Computed values

* Ta2Si (ditantalum silicide) [Pnma]: DFT-PBEsol mean density of states in a window of roughly ±0.4 eV centred on EF 0.360 states/eV per atom
* ScCoCuIn [F-43m], neutral In vacancy, periodic cell with 32 atoms: DFT (r2SCAN) mean density of states in a window of roughly ±0.4 eV centred on EF 0.423 states/eV per atom, spin polarisation near the Fermi level 7.34 %, total magnetic moment per cell 11.71 μ_B, maximum local spin moment 1.698 μ_B